{"formula": "amorphous SiO2 with 4.1 OH/nm²", "case": "reaction O-[C3H9Si]* + MoCp2H2 → O-MoH(C5H5)2* + [C3H9Si]H (MoCp2H2 = bis(cyclopentadienyl)dihydridomolybdenum) at a full inhibitor layer of (dimethylamino)trimethylsilane (bound by SiMe3(NMe2) + H* → SiC3H9* + C2H7N; 2.8 per nm²), less one molecule per cell,, lateral cell area 1.45 nm², under 10 Pa of gas", "xc": "transition-state theory on rev-vdW-DF2//r2SCAN+rVV10", "remark": "not checked against measurements; from a constrained structure, not a true saddle; one patch of a glass that a learned potential made; the slab has a lower form; with estimated vibrations", "log10 of the site-normalised net rate (s⁻¹) at 150 °C, parallel reactions not considered": -31.5, "log10 of the site-normalised net rate (s⁻¹) at 250 °C, parallel reactions not considered": -25.6, "log10 of the site-normalised net rate (s⁻¹) at 350 °C, parallel reactions not considered": -21.5}